Relaxed structures from a DFT study of these cases:
- a Si dangling bond (backed by three O) with Sb in place of the Si near the interface of SiO2 on Si(110)
- a Si dangling bond (backed by three O) near the interface of SiO2 on Si(110)

They can include metastable forms and reference structures, such as a clean host or a free molecule. Learned potentials proposed many of the starting structures, and made any amorphous part.

A periodic cell (H5O73SbSi151, charge -2), relaxed in r2SCAN:
230
Lattice="10.8886 0 0 0 11.5491 0 -0.1241 0.8352 31.0585" pbc="T T T"
Si 1.477 0.282 0.634
Si 1.502 4.07 0.557
Si 7.897 2.123 0.652
Si 2.842 6.021 0.693
Si 7.931 6.041 0.654
Si 1.399 7.865 0.698
Si 2.694 9.829 0.729
Si 6.605 0.165 0.847
Si 2.879 2.166 0.788
Si 8.063 9.89 0.84
Si 6.638 4.095 0.867
Si 6.668 8.004 0.866
Si 9.474 2.157 2.449
Si 0.002 4.072 2.45
Si 10.871 0.251 2.508
Si 9.487 5.995 2.463
Si 10.851 7.912 2.576
Si 4.042 6.002 2.709
Si 3.967 9.839 2.71
Si 9.511 9.864 2.66
Si 5.325 0.201 2.78
Si 4.027 2.16 2.803
Si 5.367 4.075 2.8
Si 5.362 7.951 2.786
Si 1.272 0.241 4.514
Si 8.158 2.156 4.466
Si 1.268 4.087 4.482
Si 8.16 6.001 4.473
Si 1.275 7.922 4.545
Si 6.796 0.232 4.593
Si 2.612 2.163 4.633
Si 6.811 4.083 4.609
Si 2.631 6.003 4.574
Si 6.804 7.932 4.613
Si 2.611 9.854 4.598
Si 8.154 9.858 4.589
Si 9.487 2.173 6.424
Si 10.837 4.097 6.435
Si 9.482 6.024 6.432
Si 10.84 0.246 6.467
Si 5.41 0.253 6.497
Si 4.046 2.187 6.501
Si 5.418 4.101 6.506
Si 4.047 6.027 6.468
Si 5.411 7.946 6.51
Si 10.841 7.937 6.488
Si 4.044 9.88 6.48
Si 9.496 9.873 6.509
Si 1.336 4.124 8.35
Si 1.344 0.271 8.374
Si 6.774 0.272 8.406
Si 2.693 2.195 8.415
Si 8.13 2.191 8.361
Si 6.777 4.122 8.411
Si 2.7 6.039 8.396
Si 8.126 6.044 8.368
Si 1.347 7.97 8.391
Si 6.772 7.974 8.425
Si 2.703 9.892 8.416
Si 8.13 9.892 8.421
Si -0.009 0.284 10.304
Si 5.426 0.285 10.33
Si 4.069 2.215 10.322
Si 9.52 2.213 10.265
Si -0.02 4.138 10.277
Si 5.425 4.134 10.331
Si 4.075 6.067 10.307
Si 9.517 6.072 10.27
Si -0.005 7.986 10.322
Si 4.075 9.912 10.334
Si 9.529 9.913 10.309
Si 5.43 7.986 10.356
Si 2.703 2.231 12.233
Si 8.165 2.225 12.192
Si 1.354 4.169 12.192
Si 6.813 4.162 12.226
Si 2.722 6.082 12.227
Si 8.168 6.085 12.201
Si 1.361 8.011 12.245
Si 8.181 9.926 12.235
Si 6.814 11.848 12.225
Si 1.358 11.852 12.227
Si 6.811 8.021 12.265
Si 2.721 9.927 12.267
Si 4.109 2.237 14.116
Si 9.56 2.242 14.083
Si 0.008 4.173 14.116
Si 5.448 4.166 14.143
Si 4.122 6.123 14.122
Si 9.537 6.11 14.109
Si 5.454 11.872 14.146
Si 0.01 8.023 14.183
Si 5.451 8.046 14.204
Si 9.535 9.942 14.164
Si 4.075 9.958 14.213
Si 0.013 11.863 14.162
Si 1.501 4.163 15.94
Si 8.252 2.253 16.016
Si 6.831 4.152 16.04
Si 2.755 6.122 16.021
Si 8.116 6.11 15.982
Si 8.119 9.962 16.05
Si 2.812 2.22 16.06
Si 1.341 8.026 16.142
Si 1.364 11.904 16.097
Si 6.821 11.91 16.053
Si 6.746 8.046 16.183
Si 2.713 9.954 16.167
Si 0.21 4.238 17.836
Si 9.539 5.985 17.802
Si 9.673 2.378 17.91
Si 9.46 10.011 17.946
Si 4.162 2.236 18.001
Si 5.5 4.16 17.987
Si 4.066 6.027 17.954
Si 10.721 8.009 17.989
Si 5.492 11.843 17.995
Si -0.008 11.871 18.031
Si 5.317 7.983 18.138
Si 4.026 10.022 18.151
O 8.633 2.802 19.135
O 8.651 5.557 19.147
H 3.266 2.255 19.199
O 1.028 4.381 19.288
O 3.156 5.956 19.335
O 6.454 11.743 19.342
O 6.408 4.189 19.382
O 8.572 10.125 19.351
O 0.893 11.666 19.408
O 6.117 7.692 19.583
O 3.163 10.326 19.55
Si 7.992 4.181 19.695
Si 1.935 5.366 20.198
Si 7.457 10.865 20.243
Si 0.312 7.958 20.267
Si 1.792 10.697 20.343
O 1.081 6.609 20.782
O 1.078 9.307 20.752
H 9.882 7.963 20.934
Si 6.135 8.199 21.105
O 6.693 9.719 21.102
O 8.289 4.141 21.267
O 8.108 11.899 21.313
O 2.493 4.532 21.465
O 1.976 11.479 21.743
O 4.658 8.23 21.793
O 7.004 7.208 22.078
O 3.087 2.119 22.413
O 4.943 3.992 22.368
Si 3.344 3.711 22.53
Si 8.73 4.599 22.725
Si 7.69 0.83 22.791
O 6.595 2.012 22.803
O 9.204 6.153 22.815
Si 2.079 0.98 22.957
O 9.957 3.704 23.252
Si 8.115 7.271 23.271
O 0.691 1.673 23.437
Si 6.076 3.422 23.386
Si 4.474 8.339 23.398
O 8.445 8.862 23.435
O 9.003 1.268 23.606
O 7.368 4.375 23.603
O 6.992 11.158 23.565
O 3.241 9.295 23.768
Si 10.197 2.279 23.981
O 4.12 6.866 24.003
O 5.856 8.903 24.045
O 2.928 4.084 24.064
Si 7.261 9.704 24.204
O 2.665 11.769 24.27
O 0.771 10.045 24.521
H 0.342 9.19 24.59
Si 2.361 10.243 24.743
O 5.332 3.276 24.834
O 7.825 6.848 24.833
Si 3.882 3.81 25.353
Si 3.606 6.711 25.539
O 10.113 2.522 25.59
O 1.999 6.962 25.638
O 7.665 9.967 25.739
O 10.279 7.129 25.912
O 9.046 4.864 26.13
O 3.999 5.243 26.108
Si 8.792 6.465 26.081
O 3.246 2.68 26.303
O 2.764 9.962 26.289
O 4.365 7.865 26.359
Si 0.796 7.009 26.72
Sb 6.744 11.456 26.655
Si 9.449 3.429 26.759
O 5.2 10.362 26.922
Si 4.033 9.294 27.061
O 8.114 2.771 27.422
O 8.115 7.014 27.434
O 1.357 1.272 27.573
O 0.886 5.706 27.643
Si 2.633 2.248 27.729
O 0.97 8.26 27.706
O 10.457 3.569 28.016
O 7.426 10.922 28.391
O 9.847 12 28.366
O 2.162 3.592 28.502
O 9.648 9.409 28.519
O 3.738 1.448 28.603
Si 0.788 4.437 28.62
O 3.837 8.887 28.619
O 7.325 4.924 28.679
Si 7.427 3.333 28.795
Si 7.377 6.526 28.786
Si 0.529 12.088 28.758
O 5.916 2.773 28.852
O 5.868 7.113 28.854
Si 0.32 9.147 28.875
O 1.091 10.575 28.911
Si 8.912 10.792 28.954
Si 4.728 7.976 29.632
Si 4.777 2.013 29.713
O 8.283 2.904 30.106
O 8.259 6.933 30.091
O 0.676 1.302 30.175
O 0.551 4.853 30.156
O 0.443 8.474 30.33
O 3.719 6.982 30.421
O 5.487 0.844 30.563
O 5.495 8.965 30.645
H 3.498 10.659 30.632
O 8.918 10.848 30.565
O 3.963 2.997 30.696
H 5.567 4.983 30.78

A periodic cell (H5O73SbSi151), relaxed in r2SCAN:
230
Lattice="10.8886 0 0 0 11.5491 0 -0.1241 0.8352 31.0585" pbc="T T T"
Si 1.529 4.109 0.529
Si 1.507 0.321 0.608
Si 7.932 2.167 0.632
Si 7.967 6.088 0.63
Si 2.873 6.062 0.669
Si 1.432 7.907 0.677
Si 2.727 9.872 0.701
Si 6.641 0.211 0.839
Si 2.909 2.21 0.765
Si 6.677 4.142 0.848
Si 6.7 8.047 0.844
Si 8.093 9.934 0.819
Si 9.511 2.205 2.434
Si 0.036 4.123 2.43
Si 9.524 6.046 2.446
Si 0.02 0.302 2.491
Si -0.001 7.963 2.56
Si 9.548 9.913 2.64
Si 4.077 6.05 2.69
Si 4.001 9.887 2.687
Si 5.356 0.252 2.767
Si 4.06 2.21 2.785
Si 5.403 4.126 2.78
Si 5.396 8 2.766
Si 8.19 2.199 4.449
Si 1.301 0.284 4.503
Si 1.295 4.13 4.469
Si 8.193 6.045 4.454
Si 1.305 7.966 4.535
Si 6.823 0.274 4.582
Si 2.643 2.208 4.614
Si 6.84 4.124 4.595
Si 2.662 6.048 4.553
Si 6.833 7.973 4.597
Si 2.644 9.899 4.576
Si 8.185 9.903 4.568
Si 9.505 2.197 6.416
Si 10.855 4.127 6.421
Si 9.501 6.051 6.425
Si 5.428 0.278 6.481
Si 10.861 0.276 6.452
Si 4.061 2.205 6.492
Si 5.437 4.124 6.488
Si 4.062 6.043 6.457
Si 5.429 7.97 6.488
Si 10.86 7.969 6.473
Si 4.06 9.899 6.468
Si 9.512 9.898 6.497
Si 1.348 0.272 8.375
Si 6.777 0.273 8.404
Si 2.704 2.201 8.406
Si 8.14 2.198 8.35
Si 1.34 4.123 8.352
Si 6.781 4.122 8.409
Si 2.709 6.044 8.384
Si 8.136 6.05 8.357
Si 1.35 7.969 8.39
Si 6.774 7.972 8.419
Si 2.71 9.896 8.402
Si 8.136 9.896 8.405
Si 4.058 2.196 10.33
Si 9.506 2.193 10.273
Si -0.026 4.125 10.277
Si 5.42 4.121 10.33
Si 4.062 6.046 10.314
Si 9.504 6.051 10.278
Si -0.014 7.97 10.317
Si 5.422 7.972 10.348
Si 4.059 9.893 10.34
Si 9.512 9.891 10.313
Si -0.02 11.817 10.3
Si 5.418 11.819 10.326
Si 2.681 2.193 12.237
Si 8.143 2.19 12.197
Si 1.331 4.127 12.207
Si 6.789 4.121 12.241
Si 2.699 6.048 12.231
Si 8.148 6.05 12.207
Si 8.159 9.891 12.238
Si 1.331 11.81 12.236
Si 6.79 11.806 12.235
Si 1.337 7.971 12.259
Si 6.787 7.978 12.275
Si 2.7 9.894 12.271
Si 4.07 2.176 14.131
Si 9.521 2.185 14.099
Si -0.026 4.117 14.129
Si 4.083 6.061 14.138
Si 9.5 6.053 14.128
Si 5.42 11.815 14.15
Si 5.413 4.106 14.156
Si -0.02 7.969 14.196
Si 5.418 7.987 14.209
Si 4.038 9.897 14.224
Si 9.499 9.884 14.175
Si -0.021 11.809 14.167
Si 8.21 2.191 16.03
Si 1.457 4.097 15.962
Si 8.073 6.044 15.996
Si 2.714 6.057 16.035
Si 2.77 2.156 16.073
Si 6.784 4.086 16.063
Si 8.079 9.897 16.059
Si 1.325 11.84 16.109
Si 6.783 11.846 16.061
Si 1.301 7.959 16.163
Si 6.705 7.98 16.192
Si 2.671 9.89 16.179
Si 9.499 5.928 17.819
Si 9.632 2.318 17.931
Si 0.171 4.182 17.863
Si 4.117 2.171 18.019
Si 5.452 4.1 18.018
Si 4.025 5.973 17.975
Si 10.682 7.951 18.014
Si 9.42 9.952 17.96
Si -0.047 11.812 18.044
Si 5.457 11.788 18.005
Si 5.282 7.927 18.157
Si 3.991 9.965 18.165
O 8.581 2.747 19.134
O 8.59 5.502 19.139
H 3.212 2.178 19.208
O 0.995 4.325 19.302
O 3.091 5.93 19.33
O 6.432 11.699 19.333
O 6.364 4.125 19.403
O 8.54 10.08 19.356
O 0.86 11.599 19.406
O 6.098 7.654 19.582
O 3.131 10.276 19.551
Si 7.95 4.126 19.716
Si 1.896 5.319 20.22
Si 0.278 7.914 20.301
Si 7.433 10.833 20.255
Si 1.767 10.652 20.361
O 1.027 6.553 20.797
O 1.059 9.258 20.764
H 9.839 7.939 20.944
Si 6.117 8.163 21.112
O 6.661 9.688 21.098
O 8.285 4.099 21.272
O 8.09 11.878 21.302
O 2.487 4.496 21.467
O 1.963 11.457 21.738
O 4.637 8.191 21.785
O 6.999 7.177 22.069
O 3.093 2.093 22.403
O 4.945 3.974 22.365
Si 3.349 3.683 22.537
Si 8.732 4.581 22.726
Si 7.691 0.818 22.79
O 6.601 2.003 22.799
O 9.203 6.137 22.791
Si 2.08 0.961 22.955
O 9.965 3.692 23.246
Si 8.118 7.255 23.256
O 0.696 1.661 23.428
Si 6.081 3.412 23.387
Si 4.467 8.319 23.394
O 8.44 8.848 23.405
O 9.012 1.254 23.591
O 7.371 4.367 23.603
O 6.994 11.146 23.56
O 3.234 9.276 23.758
Si 10.204 2.266 23.974
O 4.13 6.85 24.009
O 5.855 8.889 24.02
O 2.934 4.062 24.067
Si 7.262 9.686 24.189
O 2.67 11.751 24.262
O 0.767 10.038 24.518
H 0.329 9.188 24.6
Si 2.358 10.227 24.736
O 5.343 3.27 24.836
O 7.844 6.842 24.822
Si 3.896 3.807 25.355
Si 3.625 6.709 25.547
O 10.121 2.514 25.583
O 2.021 6.975 25.646
O 7.665 9.942 25.726
O 10.302 7.148 25.898
O 9.081 4.875 26.12
O 4.008 5.238 26.114
Si 8.821 6.475 26.065
O 3.269 2.679 26.313
O 2.767 9.95 26.282
O 4.391 7.866 26.363
Sb 6.764 11.455 26.621
Si 9.472 3.436 26.745
Si 0.812 7.024 26.716
O 5.202 10.387 26.896
Si 4.05 9.304 27.043
O 8.13 2.794 27.412
O 8.148 7.03 27.42
O 1.378 1.284 27.574
O 0.894 5.72 27.639
Si 2.65 2.261 27.734
O 0.981 8.269 27.715
O 10.475 3.572 28.01
O 7.435 10.938 28.375
O 9.861 12.022 28.351
O 2.177 3.604 28.512
O 9.657 9.427 28.519
O 3.749 1.467 28.626
Si 0.802 4.449 28.607
O 3.863 8.916 28.611
O 7.353 4.954 28.694
Si 0.54 12.107 28.749
O 5.94 2.805 28.848
Si 7.451 3.361 28.778
Si 7.414 6.556 28.771
O 5.91 7.152 28.857
Si 0.329 9.167 28.869
O 1.099 10.595 28.925
Si 8.921 10.816 28.931
Si 4.762 8.014 29.615
Si 4.803 2.048 29.706
O 8.308 2.93 30.095
O 0.566 4.878 30.149
O 8.299 6.97 30.079
O 0.682 1.328 30.17
O 0.451 8.504 30.337
O 3.76 7.016 30.417
O 8.937 10.889 30.548
O 5.515 0.887 30.572
O 5.517 9.007 30.641
H 3.539 10.702 30.613
O 4.007 3.044 30.698
H 5.594 5.033 30.775

A periodic cell (H5O73SbSi151), relaxed in HSE06:
230
Lattice="10.8886 0 0 0 11.5491 0 -0.1241 0.8352 31.0585" pbc="T T T"
Si 1.529 4.108 0.547
Si 1.513 0.322 0.643
Si 7.962 6.094 0.648
Si 7.932 2.176 0.661
Si 2.872 6.063 0.685
Si 1.435 7.91 0.698
Si 2.73 9.873 0.737
Si 2.911 2.213 0.792
Si 8.079 9.941 0.835
Si 6.634 0.223 0.862
Si 6.677 4.148 0.875
Si 6.692 8.05 0.862
Si 0.032 4.128 2.444
Si 0.016 0.305 2.512
Si 9.511 2.209 2.457
Si 9.521 6.049 2.461
Si -0.006 7.966 2.573
Si 4.075 6.052 2.706
Si 4.002 9.89 2.716
Si 9.544 9.917 2.651
Si 5.353 0.257 2.79
Si 4.064 2.216 2.807
Si 5.404 4.132 2.804
Si 5.391 8.002 2.784
Si 1.3 0.288 4.518
Si 8.189 2.203 4.465
Si 1.292 4.135 4.48
Si 8.193 6.049 4.466
Si 1.302 7.97 4.545
Si 6.825 0.278 4.596
Si 2.639 2.214 4.627
Si 6.841 4.129 4.613
Si 2.658 6.051 4.564
Si 6.834 7.976 4.609
Si 2.64 9.903 4.595
Si 8.184 9.905 4.578
Si 9.505 2.201 6.426
Si 10.853 4.131 6.428
Si 9.501 6.055 6.432
Si 5.426 0.282 6.489
Si 10.858 0.279 6.461
Si 4.061 2.209 6.498
Si 5.435 4.128 6.497
Si 4.061 6.047 6.463
Si 5.427 7.973 6.496
Si 10.858 7.972 6.481
Si 4.06 9.902 6.479
Si 9.512 9.901 6.504
Si 1.349 0.276 8.378
Si 6.777 0.277 8.408
Si 2.703 2.204 8.408
Si 8.137 2.202 8.354
Si 1.34 4.127 8.354
Si 6.78 4.127 8.413
Si 2.708 6.049 8.386
Si 8.134 6.054 8.359
Si 1.35 7.973 8.392
Si 6.773 7.975 8.422
Si 2.709 9.899 8.408
Si 8.133 9.899 8.406
Si 4.057 2.2 10.327
Si 9.507 2.197 10.27
Si -0.027 4.129 10.274
Si 5.418 4.125 10.328
Si 4.062 6.051 10.312
Si 9.504 6.055 10.274
Si -0.015 7.974 10.314
Si 5.421 7.975 10.348
Si 4.06 9.897 10.34
Si 9.511 9.895 10.31
Si -0.022 11.821 10.297
Si 5.417 11.823 10.325
Si 2.678 2.197 12.227
Si 8.142 2.194 12.19
Si 1.331 4.132 12.2
Si 6.79 4.126 12.233
Si 2.698 6.053 12.224
Si 8.147 6.054 12.198
Si 8.159 9.895 12.232
Si 1.331 11.813 12.228
Si 6.791 11.81 12.229
Si 1.337 7.976 12.251
Si 6.788 7.982 12.271
Si 2.699 9.898 12.265
Si 4.071 2.18 14.114
Si 9.523 2.189 14.085
Si -0.027 4.122 14.118
Si 5.409 4.111 14.14
Si 4.083 6.067 14.127
Si 9.502 6.059 14.113
Si 5.419 11.819 14.138
Si -0.019 7.973 14.183
Si 5.418 7.992 14.201
Si 4.039 9.9 14.214
Si 9.499 9.887 14.165
Si -0.023 11.812 14.153
Si 1.463 4.102 15.943
Si 8.211 2.196 16.011
Si 6.789 4.089 16.035
Si 2.714 6.063 16.021
Si 8.07 6.05 15.973
Si 8.075 9.901 16.043
Si 6.785 11.851 16.045
Si 2.773 2.16 16.052
Si 1.298 7.963 16.148
Si 1.328 11.845 16.087
Si 6.701 7.984 16.184
Si 2.668 9.893 16.162
Si 0.175 4.19 17.84
Si 9.499 5.931 17.791
Si 9.639 2.325 17.905
Si 9.418 9.963 17.942
Si 4.126 2.175 17.99
Si 5.462 4.099 17.986
Si 4.032 5.969 17.957
Si 10.671 7.957 17.991
Si -0.044 11.819 18.018
Si 5.457 11.788 17.986
Si 5.273 7.932 18.149
Si 3.984 9.973 18.148
O 8.599 2.751 19.114
O 8.593 5.499 19.106
H 3.224 2.189 19.178
O 0.993 4.334 19.279
O 3.11 5.898 19.313
O 8.545 10.106 19.339
O 6.422 11.691 19.316
O 6.376 4.116 19.364
O 0.859 11.613 19.378
O 3.125 10.297 19.529
O 6.076 7.664 19.579
Si 7.958 4.125 19.687
Si 1.9 5.317 20.198
Si 7.43 10.839 20.24
Si 0.284 7.919 20.273
Si 1.76 10.665 20.336
O 1.057 9.268 20.722
O 1.048 6.567 20.758
H 9.855 7.933 20.932
Si 6.115 8.17 21.108
O 6.672 9.687 21.079
O 8.285 4.106 21.243
O 8.07 11.885 21.294
O 2.467 4.5 21.459
O 1.931 11.46 21.721
O 4.643 8.206 21.79
O 6.994 7.186 22.066
O 4.916 3.951 22.348
O 3.045 2.094 22.383
Si 3.321 3.677 22.525
Si 8.709 4.579 22.704
Si 7.672 0.812 22.783
O 6.582 1.994 22.797
O 9.184 6.131 22.78
Si 2.042 0.96 22.941
O 9.928 3.684 23.24
Si 8.11 7.252 23.257
O 0.66 1.655 23.423
Si 6.056 3.404 23.369
Si 4.47 8.329 23.397
O 8.438 8.842 23.406
O 6.983 11.135 23.548
O 8.986 1.248 23.592
O 7.338 4.371 23.562
O 3.252 9.301 23.758
Si 10.173 2.264 23.973
O 4.105 6.868 24.008
O 5.863 8.876 24.026
O 2.92 4.054 24.057
Si 7.263 9.682 24.184
O 2.643 11.759 24.246
O 0.78 10.017 24.53
H 0.359 9.161 24.607
Si 2.366 10.236 24.736
O 5.328 3.272 24.82
O 7.852 6.839 24.824
Si 3.884 3.808 25.343
Si 3.609 6.714 25.546
O 10.093 2.519 25.58
O 2.007 6.972 25.662
O 7.673 9.953 25.713
O 10.296 7.139 25.927
O 9.063 4.875 26.133
O 3.999 5.24 26.093
Si 8.812 6.473 26.078
O 3.263 2.688 26.311
O 2.794 9.97 26.277
O 4.376 7.862 26.367
Sb 6.77 11.446 26.619
Si 0.807 7.033 26.739
Si 9.467 3.442 26.754
O 5.227 10.366 26.913
Si 4.06 9.302 27.047
O 8.14 2.801 27.447
O 8.132 7.027 27.429
O 1.395 1.29 27.607
Si 2.661 2.277 27.741
O 0.899 5.75 27.684
O 0.978 8.291 27.718
O 10.491 3.589 27.997
O 7.463 10.952 28.359
O 9.883 12.029 28.387
O 2.185 3.621 28.508
O 9.671 9.44 28.55
O 3.771 1.499 28.627
Si 0.809 4.458 28.618
O 3.872 8.913 28.615
O 7.362 4.96 28.722
Si 7.463 3.371 28.811
Si 7.41 6.56 28.789
Si 0.56 12.111 28.78
O 5.953 2.823 28.888
O 5.905 7.146 28.875
Si 0.342 9.178 28.887
O 1.116 10.6 28.948
Si 8.932 10.827 28.948
Si 4.76 8.014 29.628
Si 4.807 2.067 29.727
O 8.315 2.947 30.13
O 8.287 6.979 30.097
O 0.703 1.324 30.202
O 0.575 4.859 30.166
O 0.472 8.511 30.35
O 3.754 7.026 30.433
O 5.51 0.907 30.597
O 8.91 10.898 30.561
O 3.996 3.05 30.717
O 5.516 9 30.656
H 3.543 10.706 30.651
H 5.592 5.033 30.804
